SmMnSbO [P4/nmm] was studied in DFT-r2SCAN, where its formation energy per atom equals -1.95 eV/atom.
Within DFT-r2SCAN, SrSn2P2 [R-3m] is found to have a D_calc of 4.91 g/cc, an energy above the convex hull of competing phases of -21 meV atom⁻¹, a cohesive energy (E_coh) of 3.62 eV/atom and a total DOS at the Fermi energy of 0.02 per eV per atom.
Within DFT-PBE, Hf2TcCuSb2 [P-4m2] is found to have a formation energy per atom of -0.28 eV/atom.
Lu2AgAuO4 [P2/m] was studied in DFT-r2SCAN, where its largest principal effective mass of holes equals 1.45 m₀, its energy separation to the next band at the valence band maximum equals 0.01 eV, its minimum interband spacing to the next-higher band over near-edge electron states equals 0.81 eV and its minimum splitting between the top two valence bands near the VBM equals 0.00 eV.
SrPtP [P63/mmc] was studied in DFT-r2SCAN, where its D_calc equals 7.90 g/cc, its energy above the convex hull of competing phases equals 18 meV atom⁻¹, its cohesive energy (E_coh) equals 4.86 eV/atom and its total DOS at the Fermi energy equals 0.49 per eV per atom.
Ho5Mg3P5S2 [P3m1] was studied in DFT-r2SCAN, where its formation energy per atom equals -1.63 eV/atom.
Within r2SCAN+rVV10, Rb2Hg3Se4 [C222] is found to have a D_calc of 6.68 g/cc, an energy above the convex hull of competing phases of 80 meV atom⁻¹ and a cohesive energy (E_coh) of 2.27 eV/atom.
NbTc2Ge [Fm-3m] (pair: Ge Nb) was studied in a learned potential, where its energy cost of the most favorable two-atom site exchange from a machine learning interatomic potential, in cells relaxed by that potential and not by DFT equals 0.40 eV and its E(lowest other ordering) − E(crystal) from an ML potential (ML-relaxed cells without DFT relaxation, smallest cells only unless clearly negative in another) equals -1 meV atom⁻¹.